We ran HISS on V_O–2H complex near the interface of a-SiO2 on a-InGaZnO4 (0.8 Å into the a-InGaZnO4 from interface 1) (remark: one site in one model; a metastable level in HSE06; the passivant doesn't stay bonded at the defect; the same calculation in HSE06 missed its lab check) and found that its +3/+2 CTL referenced to the VBM of amorphous InGaZnO4 is 1.48 eV.
When defect complex of an oxygen vacancy and an added hydrogen atom near the a-Al2O3/a-InGaZnO4 heterointerface (1.4 Å into the a-Al2O3 from interface 2) is calculated with r2SCAN (remark: one site in one model; one charge is only metastable; the passivant doesn't stay bonded at the defect; includes a wider rearrangement of the stack; its depth differs with its charge; the same calculation in HSE06 missed its lab check), the +3/+1 CTL referenced to the VBM of amorphous InGaZnO4 is 1.83 eV.